## Ti3MoRh2 (P4/mmm)
r2SCAN results
ε″ (interband, 0.5 eV): 76
ε″ (interband, 0.75 eV): 56
ε″ (interband, 1 eV): 47
ε″ (interband, 1.25 eV): 43
ε″ (interband, 1.5 eV): 39
ε″ (interband, 2 eV): 27

## La3Cr2AmV2O12 (P2)
r2SCAN+U shifted to the HSE06 gap results
calculated absorption threshold measured from the band-gap energy: 0.04 eV
lowest photon energy with direct absorption coefficient α_dir ≥ 10 μm⁻¹: 2.02 eV
coefficient of direct absorption for 589 nm light: 19 per μm
η_max of an ideal 0.5 μm thick solar cell (direct transitions only): 17.4 %

## Sr4BiSbBr2 (P2/m)
r2SCAN+rVV10 results
convex hull distance ΔE_hull: 59 meV atom⁻¹
cohesion energy: 3.65 eV atom⁻¹
crystal density: 4.78 g/cm^3
formation energy E_f calculated with spin–orbit coupling (SOC): -1.638 eV atom⁻¹

## Ta2CoRhSn2 (Pm)
r2SCAN shifted to the HSE06 gap results
calculated absorption threshold measured from the band-gap energy: 0.52 eV
lowest photon energy with direct absorption coefficient α_dir ≥ 10 μm⁻¹: 2.17 eV
coefficient of direct absorption for 589 nm light: 7.1 per μm
η_max of an ideal 0.5 μm thick solar cell (direct transitions only): 18.8 %

## Sc2Rh3In (P-3m1)
r2SCAN results
unscreened Drude plasma energy: 2.21 eV
smallest principal Drude plasma energy ħω_p: 2.15 eV
lowest plasmon energy: 12.60 eV
plasmonic figure of merit −ε′/ε″ at 633 nm: 0.23
solar absorptance of an opaque sample: 44 %
daylight transmittance of a 10 nm film: 37 %

## Y2Cu4GeSi3 (P-4m2)
r2SCAN results
unscreened Drude plasma energy: 4.96 eV
smallest principal Drude plasma energy ħω_p: 4.54 eV
lowest plasmon energy: 15.96 eV
solar absorptance of an opaque sample: 42 %
daylight transmittance of a 10 nm film: 23 %
spectral extent of optical hyperbolicity: 0.00 eV

## TbZn3 (Pnma)
r2SCAN results
formation energy from the elements: -0.41 eV atom⁻¹

## Ag3Zn7Ga2 (P2/m)
r2SCAN results
unscreened Drude plasma energy: 6.57 eV
smallest principal Drude plasma energy ħω_p: 6.21 eV
lowest plasmon energy: 11.52 eV
plasmonic figure of merit −ε′/ε″ at 633 nm: 1.2
solar absorptance of an opaque sample: 19 %
daylight transmittance of a 10 nm film: 14 %